Ag₂Te₄Tl₂U (C2/m, no. 12) by DFT-HSE06 → calculated electronic band gap 1.33 eV
YbAl2Cl8 (I41/acd) by DFT-HSE06 → calculated electronic band gap 3.86 eV
NiTe₃TlU (Cmcm, no. 63) by r2SCAN+rVV10 → calculated electronic band gap 0.00 eV
As₄GeSe₇ (P-3m1, no. 164) by GW (G₀W₀@r2SCAN) → calculated electronic band gap 0.67 eV
BaN₃ReSr (P6₃/mmc, no. 194) by DFT-HSE06 → calculated electronic band gap 3.57 eV
Al₄La₂Pd₃Rh (P-4m2, no. 115) by DFT-r2SCAN → calculated electronic band gap 0.00 eV
FGe₂NSr₆ (Fm-3m, no. 225) by DFT-HSE06 → calculated electronic band gap 0.37 eV
Au₂PdSr₅ (I4/mcm, no. 140) by DFT-r2SCAN → calculated electronic band gap 0.00 eV